crystal; symmetry; functional; volume [Å³/atom]
MgFeTiO4; P41; r2SCAN+U; 11
UZrN₂; R3̄m, #166; r²SCAN; 13